Compound; Symmetry; Method; Result
TiTaV3Al2C3; R3m; r2SCAN meta-GGA; magnetic moment 0.0 μB per atom
cubic ZnGa2O4(110) deposited on cubic ZnAl2O4(110); -; r²SCAN+rVV10 with HSE06 band edges; "valence band offset Ev(film) − Ev(substrate) -0.165 eV; conduction band offset Ec(film) − Ec(substrate) -1.79 eV"
tetragonal SnF4(001) on SiC(110) [F-43m]; -; r²SCAN+rVV10; "ideal work of separation 1.95 J m-2; shortest nearest-neighbor distance across the interface 1.62 Å; interface dipole 1.73 eV"
cubic Co3O4(100) deposited on tetragonal Cu2CdGeSe4(001); -; r²SCAN+rVV10 with HSE06 band edges; "valence band offset Ev(film) − Ev(substrate) -1.21 eV; conduction band offset Ec(film) − Ec(substrate) 1.16 eV"